First-principles data

With RPA@r²SCAN, we obtain for Ca2PoTe (space group P4/mmm) a ΔE_mix vs. Fm3̄m CaPo and Fm3̄m CaTe of 3.293 meV atom⁻¹.